When perovskite SrHfO3 with 1 C for Hf in 8 formula units (stress-free, space group P1, pseudocubic axes a ≤ b ≤ c) is calculated with PBEsol (remark: not checked against measurements; includes local shifts around the defects), the mean polar off-centring of hafnium along the a axis is 0.034 Å, the average Hf polar off-centering along b is 0.027 Å, the average Hf polar off-centering along c is 0.052 Å and the formal-charge ionic polarization is 23.9 μC/cm2.